DFT results

Calculations on the C_{O}–Si_{Hf} center in baddeleyite-type hafnium(IV) oxide (charge +1, spin 1/2, on the O site with 4 Hf at a mean 2.20 Å, about C1 symmetry, nucleus: Si with 3 O at 1.64 to 1.67 Å and 1 C at 1.85 Å, part of the defect, 1.85 Å from the atom with the most spin) with DD-PBE0 on HSE06 geometries (remark: this charge is never the stable one) yield a ∫(ρ↑ − ρ↓) dV over the atom's Voronoi cell of 0.024 electrons. With HSE06 hybrid DFT, we obtain for interstitial Fe in 4H-SiC (P63mc) (4H polytype, charge -1, spin 1/2, about C1 symmetry, nucleus: Si with 4 C at 1.78 to 1.90 Å, 3.8 Å from the atom with the most spin) a ∫(ρ↑ − ρ↓) dV over the atom's Voronoi cell of -0.003 electrons, a s-orbital spin population in the atom's PAW sphere of 0.003 electrons, a PAW-sphere p spin population of the atom of 0.002 electrons and a d-projected spin magnetization within the atom's PAW sphere of -0.001 electrons. With r2SCAN on HSE06 geometries, we obtain for the Zn_{Si}–Fᵢ center in elemental silicon-I (charge 0, spin 1/2, about Cs symmetry, nucleus: Si with 4 Si at 2.35 to 2.36 Å, 6.09 Å from the atom with the most spin, mean of 2 alike) a ∫(ρ↑ − ρ↓) dV over the atom's Voronoi cell of 0.025 electrons. Calculations on the Ge_{Si}–V_{O} center in alpha-quartz silicon(IV) oxide (charge +1, spin 1/2, about C1 symmetry, nucleus: Si with 4 O at 1.58 to 1.81 Å, part of the defect, 4.37 Å from the atom with the most spin) with PBEsol on HSE06 geometries (remark: this charge is never the stable one) yield a ∫(ρ↑ − ρ↓) dV over the atom's Voronoi cell of 0.001 electrons. With DD-PBE0 on HSE06 geometries, we obtain for P on Si's site next to P on Si's site in β-Si3N4 (P63/m) (charge +1, spin 1/2, about C1 symmetry, nucleus: Si with 4 N at 1.72 to 1.76 Å, 3.02 Å from the atom with the most spin) (remark: this charge is never the stable one) a ∫(ρ↑ − ρ↓) dV over the atom's Voronoi cell of 0.008 electrons. With r2SCAN on HSE06 geometries, we obtain for a vacancy of Si next to interstitial H in zinc-blende SiGe (F-43m) (an ordered alloy, charge -1, spin 1, about C3v symmetry, nucleus: Si with 4 Ge at 2.40 to 2.43 Å, 2.43 Å from the atom with the most spin, mean of 6 alike) a ∫(ρ↑ − ρ↓) dV over the atom's Voronoi cell of 0.056 electrons.